## Au1 Ba2 Mg1 (R3m)
hybrid DFT (HSE06) results
remark: doubtful: it includes the strain energy of another functional's geometry
formation enthalpy: -0.39 eV/atom

## LaMoO4 (I41/amd)
DFT (LDA) results
remark: doubtful: it includes the strain energy of another functional's geometry
formation enthalpy: -2.75 eV/atom

## Cr3 Si4 (I4/mmm)
PET-OMat-S (machine-learned potential) results
formation enthalpy: -0.32 eV/atom

## BeCdZnTe3 (P3m1)
DFT (r2SCAN) results
formation enthalpy: -0.47 eV/atom